Computed values

When HfNbSe4 [C2/m] is calculated with r²SCAN+rVV10, the per-atom electron population of the occupied Hf(5d) states is 2.8, the per-atom electron population of the occupied Nb(4d) states is 4.0, the per-atom electron population of the occupied Se(4p) states is 4.4 and the band center ε_4p − E_F of occupied Se states is -3.36 eV.

We ran r²SCAN+rVV10 on BeSnCl4 [Pmn21] and found that its per-atom electron population of the occupied Sn(5s) states is 1.9, its Sn 5s-band center vs. VBM (occupied states) is -4.54 eV, its per-atom electron population of the occupied Sn(5p) states is 1.3, its per-atom electron population of the occupied Cl(3p) states is 5.4 and its Cl 3p-band center vs. VBM (occupied states) is -2.63 eV.

We ran r²SCAN on PbTbCuSe3 [Pnma] and found that its per-atom electron population of the occupied Se(4p) states is 4.7 and its Se 4p-band center vs. VBM (occupied states) is -2.73 eV.

We ran r²SCAN on Ag3ZnGa6 [P-3m1] and found that its per-atom electron population of the occupied Ga(4p) states is 2.2 and its band center ε_4p − E_F of occupied Ga states is -4.15 eV.

We ran r²SCAN on FeRhS4 [P2_1/c] and found that its per-atom electron population of the occupied Fe(3d) states is 6.9, its band center ε_3d − E_F of occupied Fe states is -2.44 eV, its per-atom electron population of the occupied Rh(4d) states is 7.9, its band center ε_4d − E_F of occupied Rh states is -3.99 eV, its per-atom electron population of the occupied S(3p) states is 4.2 and its band center ε_3p − E_F of occupied S states is -5.86 eV.

We ran r²SCAN+rVV10 on CsLi2(NH2)3 [Cmcm] and found that its per-atom electron population of the occupied Cs(5p) states is 5.9, its Cs 5p-band center vs. VBM (occupied states) is -8.41 eV, its per-atom electron population of the occupied N(2p) states is 4.5, its N 2p-band center vs. VBM (occupied states) is -3.00 eV, its per-atom electron population of the occupied H(1s) states is 0.4 and its H 1s-band center vs. VBM (occupied states) is -6.09 eV.

We ran r²SCAN+U+rVV10 on FeHCl4 [P2_1/m] and found that its per-atom electron population of the occupied Fe(3d) states is 5.9, its Fe 3d-band center vs. VBM (occupied states) is -5.31 eV, its per-atom electron population of the occupied H(1s) states is 0.4, its H 1s-band center vs. VBM (occupied states) is -4.34 eV, its per-atom electron population of the occupied Cl(3p) states is 5.4 and its Cl 3p-band center vs. VBM (occupied states) is -1.50 eV.

We ran r²SCAN+U on Rb4AgPu3O12 [I4/m] and found that its per-atom electron population of the occupied Rb(4p) states is 5.9, its Rb 4p-band center vs. VBM (occupied states) is -9.17 eV, its per-atom electron population of the occupied Ag(4d) states is 9.8, its Ag 4d-band center vs. VBM (occupied states) is -1.81 eV, its per-atom electron population of the occupied Pu(6d) states is 1.7 and its Pu 6d-band center vs. VBM (occupied states) is -3.48 eV.

When TiSnO3 [I4/m] is calculated with r²SCAN+rVV10, the per-atom electron population of the occupied O(2p) states is 4.9 and the O 2p-band center vs. VBM (occupied states) is -3.87 eV.

We ran r²SCAN on Co4GeN [C2/c] and found that its per-atom electron population of the occupied N(2p) states is 4.2 and its band center ε_2p − E_F of occupied N states is -7.43 eV.

We ran r²SCAN on Rb2SiP4O13 [P-1] and found that its per-atom electron population of the occupied O(2p) states is 5.0 and its O 2p-band center vs. VBM (occupied states) is -3.01 eV.

When La3Ir4Zn7 [C2/m] is calculated with r²SCAN, the per-atom electron population of the occupied Zn(3d) states is 10 and the band center ε_3d − E_F of occupied Zn states is -7.40 eV.

When Ca2Fe5B4 [Fmmm] is calculated with r²SCAN, the per-atom electron population of the occupied Fe(3d) states is 6.8, the band center ε_3d − E_F of occupied Fe states is -2.39 eV, the per-atom electron population of the occupied B(2p) states is 2.8 and the band center ε_2p − E_F of occupied B states is -3.24 eV.

When BaTmCo4O7 [P1] is calculated with r²SCAN+U, the per-atom electron population of the occupied O(2p) states is 5.2 and the O 2p-band center vs. VBM (occupied states) is -3.32 eV.

When ordered NaSe0.5S0.5 [P-6m2] is calculated with r²SCAN, the per-atom electron population of the occupied Se(4p) states is 4.8, the Se 4p-band center vs. VBM (occupied states) is -2.18 eV, the per-atom electron population of the occupied S(3p) states is 4.8 and the S 3p-band center vs. VBM (occupied states) is -2.63 eV.

When SrScGe [P4/nmm] is calculated with r²SCAN, the per-atom electron population of the occupied Sc(3d) states is 1.8, the band center ε_3d − E_F of occupied Sc states is -1.54 eV, the per-atom electron population of the occupied Ge(4s) states is 1.6, the band center ε_4s − E_F of occupied Ge states is -8.30 eV, the per-atom electron population of the occupied Ge(4p) states is 3.9 and the band center ε_4p − E_F of occupied Ge states is -2.03 eV.

We ran r²SCAN on RaYbCuS3 [Cmcm] and found that its per-atom electron population of the occupied Yb(5d) states is 2.1, its per-atom electron population of the occupied Yb(4f) states is 13.3, its band center ε_4f − E_F of occupied Yb states is -1.43 eV, its per-atom electron population of the occupied Cu(3d) states is 9.7, its band center ε_3d − E_F of occupied Cu states is -1.90 eV and its per-atom electron population of the occupied S(3p) states is 5.0.

When TlPa(BO3)2 [C2/c] is calculated with r²SCAN, the per-atom electron population of the occupied Pa(5f) states is 1.4, the Pa 5f-band center vs. VBM (occupied states) is -2.09 eV, the per-atom electron population of the occupied B(2p) states is 1.0, the B 2p-band center vs. VBM (occupied states) is -4.15 eV, the per-atom electron population of the occupied O(2p) states is 4.7 and the O 2p-band center vs. VBM (occupied states) is -2.51 eV.

We ran r²SCAN on Mg6IrIn2 [Immm] and found that its per-atom electron population of the occupied Ir(5d) states is 8.7, its band center ε_5d − E_F of occupied Ir states is -2.06 eV, its per-atom electron population of the occupied In(5s) states is 1.6, its band center ε_5s − E_F of occupied In states is -5.72 eV, its per-atom electron population of the occupied In(5p) states is 3.5 and its band center ε_5p − E_F of occupied In states is -2.24 eV.

When La6FePd2 [P21/c] is calculated with r²SCAN, the per-atom electron population of the occupied La(5d) states is 2.2, the band center ε_5d − E_F of occupied La states is -1.49 eV, the per-atom electron population of the occupied La(4f) states is 0.2, the band center ε_4f − E_F of occupied La states is -1.47 eV, the per-atom electron population of the occupied Fe(3d) states is 7.0 and the band center ε_3d − E_F of occupied Fe states is -1.52 eV.

When ordered K0.5Na0.5AlBr4 [R-3] is calculated with r²SCAN+rVV10, the per-atom electron population of the occupied K(3p) states is 6.0, the K 3p-band center vs. VBM (occupied states) is -12.24 eV, the per-atom electron population of the occupied Al(3p) states is 1.6, the per-atom electron population of the occupied Br(4p) states is 5.5 and the Br 4p-band center vs. VBM (occupied states) is -1.25 eV.

We ran r²SCAN on Ca2Ru2C3 [P2_1/c] and found that its per-atom electron population of the occupied Ru(4d) states is 7.0, its band center ε_4d − E_F of occupied Ru states is -4.11 eV, its per-atom electron population of the occupied C(2p) states is 3.4 and its band center ε_2p − E_F of occupied C states is -4.32 eV.

We ran r²SCAN on Cu2Cd Laves phase [P6_3/mmc] and found that its per-atom electron population of the occupied Cu(3d) states is 9.8, its band center ε_3d − E_F of occupied Cu states is -2.99 eV, its per-atom electron population of the occupied Cd(4d) states is 10 and its band center ε_4d − E_F of occupied Cd states is -9.29 eV.

We ran r²SCAN on Ca7NbSi2N9 [P2_1/m] and found that its per-atom electron population of the occupied Nb(4d) states is 3.1, its Nb 4d-band center vs. VBM (occupied states) is -2.76 eV, its per-atom electron population of the occupied Si(3p) states is 1.1, its Si 3p-band center vs. VBM (occupied states) is -3.91 eV, its per-atom electron population of the occupied N(2p) states is 4.6 and its N 2p-band center vs. VBM (occupied states) is -1.97 eV.